Computed values

At the rev-vdW-DF2 level, In in place of one Cu atom in the top plane of the Cu(110) surface (remark: this method missed its lab check on pure metals) shows an In-on-Cu defect formation energy E_f (chemical potentials: gas-phase InH3 − 3/2 H2 for In, elemental solid for Cu) of -2.93 eV and an energy of the impurity at this site relative to the same kind of site 3.7 Å deep (negative means more stable here) of -1.22 eV.
According to r2SCAN+rVV10 on rescaled rev-vdW-DF2 geometries, Ni-terminated δ-Ni2Si(100) with B substituted for one Ni atom 4.4 Å below the surface (lattice constants ordered b < a < c) (remark: the same calculation in rev-vdW-DF2 missed its lab check on pure metals; the clean slab may be magnetic) has a substitution energy of B for Ni (B referenced to gas-phase BH3 minus 3/2 H2, Ni to ferromagnetic bulk Ni) of 1.70 eV.
According to RPBE on rescaled rev-vdW-DF2 geometries, Mo in place of one Al atom in the top plane of the Al/Sc-terminated Al3Sc(111) surface (remark: the same calculation in rev-vdW-DF2 missed its lab check on pure metals) has a Mo-for-Al substitution energy vs. solid molybdenum and aluminum of 1.60 eV and an energy of the impurity at this site relative to the same kind of site 4.9 Å deep (negative means more stable here) of 0.62 eV.
According to RPBE on rescaled rev-vdW-DF2 geometries, the Si-terminated PtSi(011) surface with one Si atom at 5.1 Å depth replaced by Al (lattice constants ordered b < a < c) (remark: the same calculation in rev-vdW-DF2 missed its lab check on pure metals) has an Al-for-Si substitution energy vs. solid aluminum and silicon of -0.80 eV.
At the BEEF-vdW on rescaled rev-vdW-DF2 geometries level, a single Ti-for-Ta substitution in the uppermost atomic plane of Ta(110) (remark: the same calculation in rev-vdW-DF2 missed its lab check on pure metals) shows a Ti-for-Ta substitution energy vs. solid titanium and tantalum of -0.19 eV and an energy of the impurity at this site relative to the same kind of site 4.6 Å deep (negative means more stable here) of -0.36 eV.
According to r2SCAN+rVV10 on rescaled rev-vdW-DF2 geometries, Ag in place of one Ni atom 0.5 Å below the Ni/Si-terminated NiSi(111) surface (axes b < a < c) (remark: the same calculation in rev-vdW-DF2 missed its lab check on pure metals) has a substitution energy of Ag for Ni relative to solid Ag and ferromagnetic bulk Ni of 1.05 eV and an energy of the impurity at this site relative to the same kind of site 4.0 Å deep (negative means more stable here) of -1.46 eV.
At the RPBE on rescaled rev-vdW-DF2 geometries level, the Ir(100) slab with a single O-for-Ir substitution at 3.8 Å depth (relaxed O position: off-site) (remark: the same calculation in rev-vdW-DF2 missed its lab check on pure metals; the real surface reconstructs, unlike this one) shows a substitutional formation energy E_f (μ_O from gaseous H2O minus H2, μ_Ir from bulk solid Ir) of 4.58 eV.
According to RPBE on rescaled rev-vdW-DF2 geometries, the IrAl(110) slab with one Mg atom substituted at the Al site 4.4 Å below its Al/Ir-terminated surface (remark: the same calculation in rev-vdW-DF2 missed its lab check on pure metals) has a Mg-for-Al substitution energy vs. solid magnesium and aluminum of 0.81 eV.